{"compound": "rhombohedral CdZn3SeTe3", "space_group": "#160", "system": "at 2 GPa", "method": "DFT-PBEsol", "remark": "doubtful", "average ε_∞": 8.677, "n_∞ (orientational average)": 2.946}
{"compound": "tetragonal HfRhPtMg", "space_group": "#119", "method": "optB86b-vdW", "theoretical energy band gap [eV]": 0.00}